Formula, Symmetry, Functional, Remark, Magnetization M [Bohr magnetons per atom]
Cd2GeSiP4, "I-4, tetragonal", DFT-r2SCAN, -, 0.00
In3Se4, "I-42m, tetragonal", r2SCAN+rVV10, -, 0.00
Y4CoGe8, "Cm, monoclinic", DFT-r2SCAN, -, 0.00
BeInGaSe4, "I-4, tetragonal", DFT-r2SCAN, -, 0.00
ordered Ga0.25Al0.75P, "P-43m, cubic", r2SCAN+rVV10, -, 0.00
TiV3, "P4/nmm, tetragonal", DFT-PBEsol, -, 0.00
LaMg4Ag2, P42/mnm, DFT-r2SCAN, -, 0.00
Mg(SH)I, "P63mc, hexagonal", r2SCAN+rVV10, -, 0.00
Cu2HgSiTeS3, "Cm, monoclinic", DFT-HSE06, -, 0.00
MnIn2F6, "P-1, triclinic", HSE06+D3, the magnetic order is undecided, 0.00
Pu2Cu17, "R-3m, rhombohedral", DFT-r2SCAN, the magnetic order is undecided, 0.59
Y3N2, "R-3m, rhombohedral", DFT-r2SCAN, the magnetic order is undecided, 0.03
RuMo2Se4, "P1, triclinic", r2SCAN+rVV10, -, 0.00
Sr4Ir6O19, "I23, cubic", DFT-r2SCAN, -, 0.00
BaLuCuS3, Cmcm, DFT-r2SCAN, -, 0.00
Mg2Au6Ga, "P42/mnm, tetragonal", DFT-r2SCAN, -, 0.00